- monoclinic IGZO [P2/m], Co substituting for Ga, Ga and Zn ordered in rows, charge -1, spin 3/2, about Cs symmetry, nucleus: Zn with 4 O at 1.94 to 2.01 Å, 3.31 Å from the atom with the most spin, mean of 2 alike: r2SCAN on HSE06 geometries (remark: the isotropic part lacks core polarization) isotropic ⁶⁷Zn hyperfine coupling a 1.09 MHz, axial ⁶⁷Zn hyperfine coupling b (A∥ = a + 2b) 0.16 MHz
- wurtzite ZnO [P63mc], Cu on Zn's site next to Mg on Zn's site, charge +1, spin 1, about C1 symmetry, nucleus: Zn with 4 O at 1.95 to 2.04 Å, 3.31 Å from the atom with the most spin: DD-PBE0 on HSE06 geometries (remark: the isotropic part lacks core polarization) isotropic ⁶⁷Zn hyperfine coupling a -3.78 MHz, axial ⁶⁷Zn hyperfine coupling b (A∥ = a + 2b) -0.40 MHz
- aluminum nitride, Zn-vacancy pair (Zn_Al–V_N), charge -1, spin 1/2, about Cs symmetry, nucleus: Zn with 3 N at 2.03 to 2.09 Å, part of the defect, 2.86 Å from the atom with the most spin: r2SCAN on HSE06 geometries (remark: the isotropic part lacks core polarization) isotropic ⁶⁷Zn hyperfine coupling a 73.7 MHz, axial ⁶⁷Zn hyperfine coupling b (A∥ = a + 2b) 4.80 MHz
- gallium(III) nitride, Mn-Zn pair (Mn_Ga–Zn_Ga), charge 0, spin 3/2, about Cs symmetry, nucleus: Zn with 4 N at 2.00 to 2.13 Å, part of the defect, 3.2 Å from the atom with the most spin: DD-PBE0 on HSE06 geometries (remark: the isotropic part lacks core polarization) isotropic ⁶⁷Zn hyperfine coupling a 3.47 MHz, axial ⁶⁷Zn hyperfine coupling b (A∥ = a + 2b) -0.06 MHz
- rutile SnO2 [P42/mnm], N on O's site next to Zn on Sn's site, charge +2, spin 1/2, about C1 symmetry, nucleus: Zn with 3 O at 1.86 to 1.91 Å and 1 N at 2.17 Å, part of the defect, 2.17 Å from the atom with the most spin: DD-PBE0 on HSE06 geometries (remark: the isotropic part lacks core polarization) isotropic ⁶⁷Zn hyperfine coupling a 0.95 MHz, axial ⁶⁷Zn hyperfine coupling b (A∥ = a + 2b) 4.75 MHz